Be7Cd8SnGe16P32 [C2, No. 5] (no spin) was studied in r²SCANh, where its heat of formation equals -0.2 eV/atom.